CsRb3Cd4O2Se4 (P1, No. 1) by GW (G0W0 from r²SCAN) => theoretical bandgap 2.54 eV
Co2In2Cu (R3m, No. 160), on the lattice of Co2Ag2Cu by r²SCAN (remark: doubtful: the cell isn't fully relaxed) => net magnetization 0.62 μB per atom
As5P3 (P1, No. 1), P1 order with 75% unlike pairs by PET-OMAD-S+D3(BJ) (machine-learned potential) => ΔEf 0.07 eV atom⁻¹
MgLaNi2As2 (P-3m1, No. 164) by PET-OMat-S (machine-learned potential) => C44 52.80 GPa, polycrystalline Poisson's ratio ν (Hill average) 0.277, isotropic aggregate VP 4.996 km/s, transverse wave speed cT in a polycrystalline solid 2.776 km/s, elastic-constant Debye temperature TD 354.9 K
NaBiS2 (I41/amd), +1% uniaxial strain along [110] by MACE-MPA-0 (machine-learned potential) => cell volume per atom 24.1 Å3/atom
HfTi3CrC5 (R3m) by r²SCAN => cell volume per atom 10.2 Å3/atom
CH3N3O2Se (P-1, No. 2) by r²SCAN => directionally averaged hole effective mass (harmonic mean) 3.771 m_0
C6Al2Cl10N2S4 (P-1, No. 2), +1% uniaxial strain along [001] by DD-r²SCANH => theoretical bandgap 2.53 eV
ZrSeTe (P3m1, No. 156), +2.4% biaxial strain in the (0001) plane by r²SCAN+rVV10 => theoretical bandgap 0.00 eV
LaCuAg3Si2 (Amm2), -1.5% biaxial strain in the (001) plane by PBEsol => cell volume per atom 17.4 Å3/atom
Na2SiS3 (Cmc2_1, No. 36) by PBEsol+D3(BJ) (remark: doubtful: it includes the strain energy of another functional's geometry) => ΔEf -1.09 eV atom⁻¹
C18H16N4O2 (P-1, No. 2), at 4 GPa by rVV10 (remark: doubtful) => electron effective mass 4.68 m_0